Computed values

| compound | case | theory | remark | mean cation–anion bond length in cation layer 7 (numbered from the positively polarized face) [Å] | mean cation–anion bond length in cation layer 8 (numbered from the positively polarized face) [Å] | mean cation–anion bond length in cation layer 9 (numbered from the positively polarized face) [Å] | mean cation–anion bond length in cation layer 10 (numbered from the positively polarized face) [Å] | mean cation–anion bond length in cation layer 11 (numbered from the positively polarized face) [Å] | mean cation–anion bond length in cation layer 12 (numbered from the positively polarized face) [Å] |
|---|---|---|---|---|---|---|---|---|---|
| substrate-free Hf0.5Zr0.5O2 film with a thickness of 12 cation layers, cut parallel to the (100) plane of the polar Pca21 crystal | c-axis polarization, alternating hafnium and zirconium planes, uncovered surfaces | r²SCAN+rVV10 | not checked against measurements | 2.139 | 2.138 | 2.137 | 2.133 | 2.118 | 2.051 |